Compound & Symmetry & Functional & Volume [Å³ per atom] \\
\hline
Ca(N3)2 & No. 70 & r2SCAN+rVV10 & 12.9 \\
ferrielectric CuInP2S6 & - & r²SCAN & 22.1 \\